DFT results

bare monoclinic HfO2(001), O atom (bonded to C, and to 2 Hf of the surface) of intact adsorbed hexafluoroacetylacetone (enol), coverage 0.95 per nm² by PBEsol ΔSCF on r2SCAN+rVV10 geometries (remark: its lab check passed, but had no case like this; the surface is metastable, as it has a lower form; at best metastable, as a reacted form is lower; a bond of the surface opens) -> O 1s BE (vs. E_vac of the adsorbate-free surface, one-point calibration to experiment) 538.01 eV, O 1s core-level shift with respect to the substrate line 1.83 eV